Computed values

DFT (PBEsol) run on SnSi4C3Ge2 (No. 156), neutral Ge-on-C antisite (Ge_C) (site 2 of 3), 30-atom cell finished: DOS near EF (about ±0.4 eV) = 0.156 states/eV per atom
DFT (PBEsol) run on YSc (P-6m2), neutral Sc vacancy, under -2.4% of biaxial strain in the (0001) plane, 36-atom cell finished: DOS near EF (about ±0.4 eV) = 1.685 states/eV per atom
DFT (r2SCAN) run on MoTaC2 (No. 187) finished: DOS near EF (about ±0.4 eV) = 0.499 states/eV per atom
DFT (PBE) run on LaPd2Si2 (I4/mmm), Al substituting for Si, under +1.5% of biaxial strain in the (001) plane, 10% Al finished: DOS near EF (about ±0.4 eV) = 0.569 states/eV per atom
GFN1-xTB (tight binding) run on MoTiW2Se8 (No. 25) (remark: doubtful: it relaxed to a cell whose proportions differ from the given one's by over 8%) finished: DOS near EF (about ±0.4 eV) = 0.405 states/eV per atom, max. Γ phonon freq. (computed cell) = 302.4 cm⁻¹, mixing energy relative to WMoSe4 and WTiSe4 in the Pmma structure = 5.415 meV/atom
DFT (PBE) run on Ge3Sn (No. 156), As substitutional on Ge (As_Ge) (next to 1 Ge and 3 Sn), 1 in 27 finished: DOS near EF (about ±0.4 eV) = 0.156 states/eV per atom
DFT (r2SCAN) run on WVGe4 (F222) finished: DOS near EF (about ±0.4 eV) = 0.259 states/eV per atom, spin polarisation near the Fermi level = -19.16 %, max. atomic spin moment ms = 1.040 μ_B
DFT (PBE) run on Zr3NbC4 (R-3m), neutral Nb vacancy, 32-atom cell finished: DOS near EF (about ±0.4 eV) = 0.282 states/eV per atom
DFT (PBEsol) run on Sn2ZrHf3O2 (No. 5) finished: DOS near EF (about ±0.4 eV) = 0.596 states/eV per atom
DFT (PBEsol) run on Cd2Ni3Co3N2 (No. 47) finished: DOS near EF (about ±0.4 eV) = 0.849 states/eV per atom, spin polarisation near the Fermi level = -32.61 %, Voigt–Reuss–Hill shear modulus = 84.71 GPa, Hill-averaged Young's modulus = 223.8 GPa, max. atomic spin moment ms = 0.902 μ_B
DFT (r2SCAN) run on NiCo3Si8 (No. 221) finished: DOS near EF (about ±0.4 eV) = 0.233 states/eV per atom
DFT (PBEsol) run on Mo2Ti2C3 (No. 160), neutral Mo-on-Ti antisite (Mo_Ti) (site 2 of 2), 28-atom cell finished: DOS near EF (about ±0.4 eV) = 0.494 states/eV per atom
GFN1-xTB (tight binding) run on NbSe2 (P63/mmc), neutral Nb interstitial, 36-atom cell finished: DOS near EF (about ±0.4 eV) = 1.000 states/eV per atom
RPBE run on NbYBe2Si2 (No. 164), neutral Be vacancy defect (Vac_Be), 24-atom cell finished: DOS near EF (about ±0.4 eV) = 0.283 states/eV per atom
optB88-vdW run on iron triantimonide skutterudite finished: DOS near EF (about ±0.4 eV) = 0.756 states/eV per atom, spin polarisation near the Fermi level = -63.49 %, max. atomic spin moment ms = 0.932 μ_B
DFT (PBEsol) run on PdCoFe (No. 44), neutral Fe-on-Co antisite (Fe_Co), 27-atom cell finished: DOS near EF (about ±0.4 eV) = 1.065 states/eV per atom, spin polarisation near the Fermi level = -62.28 %, total magnetization of the cell = 44.62 μ_B, max. atomic spin moment ms = 2.794 μ_B